Computed values

PBEsol run on alpha-cristobalite SiO2 (101) surface carrying 4.9 × 10¹⁴ single silanols/cm², band of the antisymmetric deformation of CH3 bonded to Si (6 modes per cell) at the reacting site before the step O-SiMe3* + InMe3 → O-InMe2* + SiMe4 (earlier: SiMe3(NMe2) binds at O-H and loses NMe2 as HNMe2), in-plane cell area of 1.6 nm² (remark: such values missed their lab check in r2SCAN+rVV10) finished: harmonic wavenumber (intensity-weighted mean) = 1388 cm-1
r2SCAN on HSE06 geometries run on monoclinic Ga2O3, complex formed by gallium-site magnesium and oxygen-site chlorine, charge +1, spin 1/2, on the O site with 3 Ga at a mean 1.91 Å and the Ga site with 6 O at a mean 2.00 Å, about C1 symmetry, nucleus: Mg with 5 O at 1.95 to 2.17 Å and 1 Cl at 2.40 Å, part of the defect, 2.17 Å from the atom with the most spin (remark: the isotropic part lacks core polarization) finished: isotropic ²⁵Mg hyperfine coupling a = 1.79 MHz, axial ²⁵Mg hyperfine coupling b (A∥ = a + 2b) = -0.18 MHz
ωB97M-V//ωB97X-D3(BJ) run on gaseous NiH2 (remark: a ground state's spin is unsure) finished: energy of the singlet relative to the triplet = 4.8 kJ/mol
r2SCAN ΔSCF run on α-Al2O3 (R-3c), Re on Al's site, charge -2, atom: Al with 6 O at 1.90 to 1.97 Å, 2.5 Å from the defect (remark: such values missed their lab check, which had only other elements) finished: core-level Al 2p binding-energy shift (relative to the perfect crystal) = -1.24 eV, initial-state part of the Al 2p shift (relative to the perfect crystal) = -0.98 eV, final-state (screening) part of the Al 2p shift (relative to the perfect crystal) = -0.26 eV